Calculated properties

According to DFT-r2SCAN, ZrCuSiAs (P4/nmm, tetragonal) has a r2SCAN-calculated oxygen adsorption energy ΔE_O of 0.356 eV, an adsorption energy of OOH calculated with the r²SCAN functional of 2.97 eV and a r²SCAN adsorption energy difference ΔE_O − ΔE_OOH of -2.62 eV.

At the DFT-r2SCAN level, the (10-14) surface of LaThN2 (R-3m) shows a r2SCAN-calculated oxygen adsorption energy ΔE_O of -1.583 eV.

According to DFT-r2SCAN, CaCuSb (P6_3/mmc, hexagonal) has a r2SCAN-calculated oxygen adsorption energy ΔE_O of -1.318 eV, an adsorption energy of OOH calculated with the r²SCAN functional of 1.20 eV and a r²SCAN adsorption energy difference ΔE_O − ΔE_OOH of -2.52 eV.

At the DFT-r2SCAN level, the (001) surface of Ca4Ag3Zn (Pmm2) shows a r2SCAN-calculated oxygen adsorption energy ΔE_O of -1.571 eV, an adsorption energy of OOH calculated with the r²SCAN functional of 1.34 eV and a r²SCAN adsorption energy difference ΔE_O − ΔE_OOH of -2.91 eV.